Simulation summary

ordered Hf0.5Zr0.5SiSe0.5S0.5 (space group Imm2) by GGA-PBE (remark: doubtful: it includes the strain energy of another functional's geometry) => energy of mixing from Zr2Si2SeS and Hf2Si2SeS in the P4mm structure -0.469 meV/atom